First-principles data

wurtzite AlN with In on 33.3% of the cation sites, (0001) film at -2% biaxial strain, one quasi-random Al32In16N48 cell by r2SCAN+rVV10 (remark: the same calculation in HSE06 missed its lab check) -> computed VBM–CBM gap (counting any defect levels) 2.46 eV
tetragonal (P42/nmc) ZrO2 with Sc on 6.25% of the cation sites and compensating vacancies on 1.56% of the O sites, stress-free, one quasi-random Zr30Sc2O63 cell by HSE06 hybrid DFT (remark: not checked against measurements) -> computed VBM–CBM gap (counting any defect levels) 5.62 eV
perovskite phase of BaTiO3, film orientation: (001), biaxial strain: -1%, space group: Cm, No. 8 by DD-PBE0 on r2SCAN+rVV10 geometries (remark: not checked against measurements; functionals give different space groups) -> computed VBM–CBM gap 3.57 eV
m-phase HfO2 (P21/c), uncompensated V_O site fraction 3.12%, epitaxially constrained to the polar phase's +2% biaxially strained (111) plane, in its own most stable orientation, Hf32O62 cell by r2SCAN meta-GGA (remark: not checked against measurements) -> computed VBM–CBM gap (counting any defect levels) 1.44 eV
layered hexagonal (held flat) AlN with Sc on 33.3% of the cation sites, with the dopants filling adjacent basal planes in turn, stress-free, Al32Sc16N48 cell by DFT-LDA (remark: the same calculation in HSE06 missed its lab check) -> computed VBM–CBM gap (counting any defect levels) 2.04 eV
5-layer stack of MoS2 in AbA BcB CbC AcA CaC stacking, site order: bottom to top, uppercase = anion by HSE06 on r2SCAN+rVV10 geometries (remark: not checked against measurements) -> computed VBM–CBM gap 1.51 eV
orthorhombic antipolar ZrO2 (space group No. 61, Pbca) containing scandium on 6.25% and niobium on 6.25% of its cation sites, fully relaxed, single Zr28Sc2Nb2O64 SQS by r2SCAN+rVV10 (remark: not checked against measurements) -> computed VBM–CBM gap (counting any defect levels) 3.62 eV
monolayer of NbOCl2 isostructural with NbOI2, -4% equibiaxial strain, relaxation seeded with a polar structure by r2SCAN meta-GGA (remark: not checked against measurements; it has no polar well) -> computed VBM–CBM gap 1.08 eV
polar orthorhombic (Pca21) Hf0.5Zr0.5O2 with Ce on 6.25% of the cation sites, (001) film at +2% biaxial strain, one quasi-random Hf15Zr15Ce2O64 cell, lowest unconstrained path found for polarization reversal in 32 formula units by HSE06 on r2SCAN+rVV10 geometries -> computed VBM–CBM gap (at the transition state) 3.93 eV
perovskite SrTiO3 with 1 Ba for Sr in 4 formula units, (110) film at +2% biaxial strain, space group Pm by DFT (PBEsol) (remark: not checked against measurements; for one orientation of the dopants) -> computed VBM–CBM gap 2.15 eV
P42/nmc-phase HfO2 whose cation sites are 6.25% Dy and whose O sites are 1.56% vacant, the vacancies compensating the dopant, fully relaxed, single Hf30Dy2O63 SQS by HSE06 hybrid DFT (remark: not checked against measurements; the tetragonal cell is distorted, and is tetragonal only on average; 4f levels left out) -> computed VBM–CBM gap (counting any defect levels) 6.07 eV
Hf0.5Zr0.5O2 with the tetragonal P42/nmc structure, in-plane lattice fixed to the polar phase's (101) plane at +2% biaxial strain, most stable orientation of this phase, one Hf16Zr16O64 special quasirandom structure by DFT (PBEsol) (remark: not checked against measurements; the tetragonal cell is distorted, and is tetragonal only on average) -> computed VBM–CBM gap 4.26 eV
rutile phase of TiO2, (001) thin film commensurately strained to SnO2, film space group I-4 by HSE06 on r2SCAN+rVV10 geometries (remark: not checked against measurements) -> computed VBM–CBM gap 3.59 eV
P42/nmc-phase Hf0.5Zr0.5O2 whose cation sites are 6.25% La and whose O sites are 1.56% vacant, the vacancies compensating the dopant, in-plane lattice fixed to the polar phase's (001) plane at -3% biaxial strain, most stable orientation of this phase, one Hf15Zr15La2O63 special quasirandom structure by HSE06 on r2SCAN+rVV10 geometries (remark: not checked against measurements; the tetragonal cell is distorted, and is tetragonal only on average) -> computed VBM–CBM gap (counting any defect levels) 5.66 eV
halite-structured Al0.67Sc0.33N with a cation-site Mg occupancy of 4.17% and an anion-site O occupancy of 4.17%, fully relaxed, single Al30Sc16Mg2N46O2 SQS by DFT-LDA (remark: the same calculation in HSE06 missed its lab check) -> computed VBM–CBM gap (counting any defect levels) 1.27 eV
Sc-substituted AlN in the rocksalt structure (Sc cation-site fraction 27.1%), fully relaxed, single Al35Sc13N48 SQS by r2SCAN meta-GGA (remark: the same calculation in HSE06 missed its lab check) -> computed VBM–CBM gap (counting any defect levels) 2.00 eV